Simulation summary

Q: What does GW (G0W0 from PBE) give for ScGa₂AlN₄ (Pm) (+6.75% shear deformation between [100] and [010])?
A: The calculated smallest direct gap is 3.692 eV.

Task: estimate the DFT (PBEsol) result for Ba2CaO3 (P-3m1).
Answer: calculated band gap 2.19 eV

Task: estimate the SevenNet-0 (machine-learned potential) result for Ge3SeTe2 (I4/mmm) (remark: without LO-TO splitting).
Answer: highest Γ-point phonon frequency 120 cm^-1

Task: estimate the SCAN result for Mn2C (Pnnm) (+0.8% uniaxial strain along [010]) (remark: doubtful).
Answer: average volume per atom 10.4 Å3/atom

Task: estimate the HSE06 hybrid DFT result for Ca₂VO₄ (Pbam) (antiferromagnetic order between adjacent (010) planes).
Answer: magnetic moment per atom 0.00 μ_B/atom

Q: What does r2SCANh give for Rb₃NaAu₂As₂ (Pm)?
A: The calculated band gap is 1.47 eV.

Task: estimate the rVV10 result for MnIrCoAl (P4/nmm) (+0.8% uniaxial deformation along [001]).
Answer: electronic DOS in a window of about ±0.2 eV centered on the Fermi energy 0.686 states/eV per atom, spin polarisation near the Fermi level 83.05 %, largest local magnetic moment (spin contribution) 3.042 μB, E_MCA (positive: easy axis, negative: easy plane) 0.221 meV atom⁻¹, MAE per unit volume (positive for easy-axis anisotropy) 2.690 MJ/m³ and μ_orb of the most magnetic element 0.063 μB

Q: What does BEEF-vdW give for Al7P6Sb (Cm) (remark: doubtful: it includes the strain energy of another functional's geometry)?
A: The heat of formation is -0.55 eV atom⁻¹.

Q: What does rVV10 give for O1-NiO₂ (P3̄m1)?
A: The arithmetic mean of the Voigt and Reuss shear moduli is 46.46 GPa, the Hill-averaged Young's modulus is 116.6 GPa, the single-crystal elastic constant C11 is 342.7 GPa, the single-crystal elastic constant C12 is 84.71 GPa and the single-crystal elastic constant C13 is 25.47 GPa.

Task: estimate the SCAN+rVV10 result for HfZrPtS₆ (Cm) (at the lattice parameters of HfZrPtSe₆).
Answer: calculated smallest direct gap 1.661 eV

Task: estimate the r2SCAN meta-GGA result for Mg3Y4Ga (P4/mmm) (+4.5% biaxial strain in the (001) plane).
Answer: average volume per atom 27.3 Å3/atom

Task: estimate the r2SCAN meta-GGA result for InSiO₃ (P3̄1m) (-3% uniaxial deformation along [11̄00]).
Answer: hole eff. mass (directional harmonic avg.) 1.004 m₀, strain energy 8.015 meV atom⁻¹ and uniaxial stress (tension positive) -6.177 GPa

Task: estimate the PBEsol+DMFT result for VSnNbS₆ (Cm).
Answer: maximum long-time d-shell magnetic moment in the paramagnetic phase 0.715 μB, max. d-shell μ_inst 1.879 μB and mass enhancement m*/m 1.531

Task: estimate the PET-OMat-S (machine-learned potential) result for Sn3Zn4SeTe6 (C2/m).
Answer: average volume per atom 27.7 Å3/atom

Q: What does r2SCAN meta-GGA give for Pt₂Sn₃ (R3̄c)?
A: The ρ_calc is 10.78 g/cc, the mean nearest-neighbor separation is 2.651 Å, the length of lattice vector a is 6.844 Å, the unit cell dimension c is 17.00 Å and the shortest Pt–X distance (X any atom) is 2.651 Å.

Q: What does r2SCAN+D4 give for C₃H₆S (P2₁/c)?
A: The average volume per atom is 10.1 Å3/atom.